Simulation summary

r²SCAN+rVV10 predicts that bcc Li(110) on a CsCl-type YbPd(110) substrate has a work per unit area to separate the interface into two free surfaces of 1.50 J/m2, a minimum interfacial distance of 2.72 angstrom and a work function difference (Li minus YbPd) of 0.145 eV.
r²SCAN+rVV10 predicts that Ce(001) on LiYF4(101) (scheelite structure) (remark: this method failed a lab check: a work of adhesion's change between two substrates) has a reversible work per unit area to separate the interface into two free surfaces of 0.690 J/m2, a work of adhesion (capped at twice the metal surface energy) of 0.693 J/m2 and an equilibrium contact angle of 122 °.